Computed values

## tetragonal Bi1 K1 Sr1 (P4/nmm, #129)
HSE06 results
density: 4.009 g/cm³
mean distance to the nearest neighbour: 3.433 Å
lattice constant a: 5.694 Å
lattice constant c: 8.577 Å
mean distance from the Bi site to its 5 nearest neighbours: 3.411 Å

## rhombohedral Hg2 S2 Te3 Zn3 (R3m, #160), +3% axial strain in the [1$\bar{1}$00] direction
MACE-MPA-0 (machine-learned potential) results
energy relative to the unstrained cell: 3.104 meV/atom
uniaxial stress, positive in tension: 1.122 GPa

## orthorhombic Ca1 Cu2 Hf1 S4 (I222, #23), 3 GPa
HSE06 results
onset of strong absorption (10 per μm): 2.549 eV
reflectance at 589 nm: 27.04 %
refractive index at 589 nm: 3.151
extinction coefficient at 589 nm: 0.208
refractive index at 193 nm: 2.525
extinction coefficient at 193 nm: 1.752

## rhombohedral Al4 As3 Sb1 (R3m, #160)
MS-B86bl results
remark: doubtful: it includes the strain energy of another functional's geometry
energy of formation: -0.42 eV/atom